Calculated properties

formula; case; functional; remark; result
β-Si3N4(0001) with 6.0 NH2 and 6.0 NH per nm²; etch step (*N)2(*NH)Si(NH2) + HF(g) + H2O(g) → (*N)2SiF(NH2)···*NH2 + H2O(g) (HF adding across the Si-N back bond (to *NH), with H2O as the proton's relay), 1.50 nm² cell; HSE06-D3(BJ)//r²SCAN+rVV10; not checked against measurements; "coadsorption energy of the two molecules before reaction (negative = bound) -1.37 eV; reaction energy from the separated reactants to the separated products 0.61 eV; reaction energy ΔE = E(separated products) − E(separated reactants), best site found 0.38 eV; energy of the adsorbed product state with respect to the separated reactants -0.07 eV"
H-covered Ge(110) with one adatom bound to each topmost Ge; "etch step (*Ge)(*GeH)Ge(OH)2 + H2O(g) + H2O(g) → (*Ge)Ge(OH)3 + *GeH2 + H2O(g) (H2O breaking the Ge-Ge chain bond, with a second H2O as the proton's relay; once the site has reacted with 1 H2O), A_cell = 1.36 nm²"; r²SCAN+rVV10; not checked against measurements; "coadsorption energy E_coads of both reactant molecules (negative = bound) -1.02 eV; reaction energy from separated reactants to separated products 0.50 eV; reaction energy E_rxn (separated reactants to separated products, best of the sites sampled) 0.44 eV; energy change on forming the adsorbed products from the separated reactants 0.14 eV; desorption energy E_des of the volatile product 0.36 eV"
zinc-blende ZnS(110), with one H2S for each top Zn, a third of them split into SH and H; etch step *Zn + *SH + HF(g) + HF(g) → *Zn-F + HF(g) + H2S(g) (HF turning SH into H2S, with a second HF as the proton's relay), 1.22 nm² cell; rev-vdW-DF2//r²SCAN+rVV10; "not checked against measurements; the reference surface relaxed to a lower form"; "coadsorption energy of the two molecules before reaction (negative = bound) -0.91 eV; reaction energy ΔE = E(separated products) − E(separated reactants), best site found 0.13 eV"
a-Si2N2O with coverages of 1.7 nm⁻² for NH2, 3.4 nm⁻² for OH and 3.4 nm⁻² for NH; etch step (*N)(*O)2Si(NH2) + HF(g) + NH3(g) → (*N)(*O)SiF(NH2) + *OH + NH3(g) (HF breaking the Si-O back bond, with NH3 as the proton's relay), fourfold-coordinated Si, initially 1.63/1.64 Å from its O neighbors and 1.71/1.72 Å from its N neighbors, 1.63 Å bond dissociates, 1.18 nm² simulation cell; rev-vdW-DF2//r²SCAN+rVV10; "not checked against measurements; a proton is already shared or passed in the adsorbed state; one patch of a glass that a learned potential made; one site of one small amorphous model; other bonds change too; the surface is metastable, as it has a lower form"; coadsorption energy E_coads of both reactant molecules (negative = bound) -1.67 eV
α-cristobalite SiO2(101) with 4.9 Si-H per nm²; etch step (*O)3SiH + HF(g) + H2O(g) → (*O)2SiHF + *OH + H2O(g) (HF breaking the Si-O back bond, with H2O as the proton's relay), A_cell = 1.63 nm²; rev-vdW-DF2//r²SCAN+rVV10; not checked against measurements; "coadsorption energy E_coads of both reactant molecules (negative = bound) -0.76 eV; reaction energy from separated reactants to separated products 0.15 eV; reaction energy E_rxn (separated reactants to separated products, best of the sites sampled) -0.34 eV; energy change on forming the adsorbed products from the separated reactants -0.34 eV"
amorphous HfO2 with an OH coverage of 6.7 nm⁻²; etch step *Hf + *OH + HF(g) + HF(g) → *Hf-F + HF(g) + H2O(g) (HF turning OH into H2O, with a second HF as the proton's relay), 1.19 nm² slab cell; rev-vdW-DF2//r²SCAN+rVV10; "not checked against measurements; one patch of a glass that a learned potential made"; "coadsorption energy of the two molecules before reaction (negative = bound) -1.41 eV; reaction energy from the separated reactants to the separated products 0.39 eV; reaction energy ΔE = E(separated products) − E(separated reactants), best site found -0.72 eV; energy of the adsorbed product state with respect to the separated reactants -1.41 eV"